Simulation summary

We ran HSE06 on ordered Zr₀.₅Hf₀.₅Ir₃ (P4/mmm, No. 123) and found that its computed VBM–CBM gap is 0.0 eV.

We ran r²SCANh on ScSrPO (Pmc2₁, No. 26) and found that its computed VBM–CBM gap is 2.2 eV.

We ran HSE06 on BiPO₄ (Cmcm, No. 63) (at 4 GPa) and found that its computed VBM–CBM gap is 5.2 eV. When BiPO4 (phase not stated) at ambient pressure is measured, the band gap is 3.7 eV.

When MgK₂GeS₄ (I4̄2m, No. 121) is calculated with r²SCAN+D3(BJ)-ATM, the computed VBM–CBM gap is 3.3 eV.